Computed values

[r2SCAN+U] CaFeZrNbO7 (Cc, #9): number of electrons in occupied 3d states per Fe atom = 5.6, centre of gravity of the occupied Fe 3d states with respect to the top of the valence band = -5.53 eV, number of electrons in occupied 4d states per Zr atom = 1.7, centre of gravity of the occupied Zr 4d states with respect to the top of the valence band = -3.37 eV, number of electrons in occupied 4d states per Nb atom = 2.5, centre of gravity of the occupied Nb 4d states with respect to the top of the valence band = -4.23 eV